DFT results

Within WC, CuAsN2 in P1 (remark: doubtful: it includes the strain energy of another functional's geometry) is found to have an E − E(I-42d ordering) of 145.9 meV per atom.
CuAu-ordered AgInSe2 was studied in GGA-PBEsol, where its E − E(I-42d ordering) equals 10.13 meV per atom.
Within r²SCAN, ZnSnAs2 in Amm2 is found to have an E − E(I-42d ordering) of 48.47 meV per atom.
AgZnTe2 in Amm2 was studied in HSE06 (remark: doubtful: it includes the strain energy of another functional's geometry), where its E − E(I-42d ordering) equals -12.15 meV per atom.
CuInS2 in Aem2 was studied in HSE06 (remark: doubtful: it includes the strain energy of another functional's geometry), where its E − E(I-42d ordering) equals 39.46 meV per atom.
LiGaS2 in P-4m2 was studied in PBE0 (remark: doubtful: it includes the strain energy of another functional's geometry), where its E − E(I-42d ordering) equals 26.13 meV per atom.
Within mBEEF, MgGeP2 in Cm (remark: doubtful: it includes the strain energy of another functional's geometry) is found to have an E − E(I-42d ordering) of 159.4 meV per atom.
Within PET-OMat-S (machine-learned potential), Hf2Pt2GaBi in Cm is found to have an E − E(I-42d ordering) of -10.94 meV per atom.
BeSiSb2 in Amm2 was studied in HSE06 (remark: doubtful: it includes the strain energy of another functional's geometry), where its E − E(I-42d ordering) equals 65.22 meV per atom.
NiGaSe2 in Pmm2 was studied in BLYP (remark: doubtful: it includes the strain energy of another functional's geometry), where its E − E(I-42d ordering) equals 1.198 meV per atom.
Within PBEsol+D3(BJ), CdSiAs2 in Amm2 (remark: doubtful: it includes the strain energy of another functional's geometry) is found to have an E − E(I-42d ordering) of 137.1 meV per atom.
Within MS2, LiAlO2 in Cm (remark: doubtful: it includes the strain energy of another functional's geometry) is found to have an E − E(I-42d ordering) of 108.9 meV per atom.
Within r²SCAN, AgGaSe2 in Aem2 is found to have an E − E(I-42d ordering) of 47.77 meV per atom.
Within HSE06, AgAlS2 in Ama2 (remark: doubtful: it includes the strain energy of another functional's geometry) is found to have an E − E(I-42d ordering) of 112.8 meV per atom.
Within LDA, CuAlSe2 in Pmn21 (remark: doubtful: it includes the strain energy of another functional's geometry) is found to have an E − E(I-42d ordering) of 78.26 meV per atom.
In2SnSe in Pmn21 was studied in HSE06 (remark: doubtful: it includes the strain energy of another functional's geometry), where its E − E(I-42d ordering) equals 30.30 meV per atom.
CuAlTe2 in Pmn21 was studied in PBE0 (remark: doubtful: it includes the strain energy of another functional's geometry), where its E − E(I-42d ordering) equals 73.30 meV per atom.
Within r²SCAN+rVV10, ZnGeP2 in Pmn21 (remark: doubtful: it includes the strain energy of another functional's geometry) is found to have an E − E(I-42d ordering) of 67.95 meV per atom.
Within GGA-PBEsol, CdSnAs2 in Pmm2 is found to have an E − E(I-42d ordering) of 20.99 meV per atom.
Within r²SCAN, ordered In0.5Al0.5Bi in Pmn21 (remark: doubtful: it includes the strain energy of another functional's geometry) is found to have an E − E(I-42d ordering) of 4.452 meV per atom.
ZnGeAs2 in Aem2 was studied in GGA-PBEsol, where its E − E(I-42d ordering) equals 24.59 meV per atom.
Ga2AsSb in Fdd2 (I-4 order) was studied in r²SCAN, where its E − E(I-42d ordering) equals 0.000 meV per atom.
ordered Mg0.5Zn0.5Se in Aem2 was studied in PBEsol+D3(BJ) (remark: doubtful: it includes the strain energy of another functional's geometry), where its E − E(I-42d ordering) equals -0.566 meV per atom.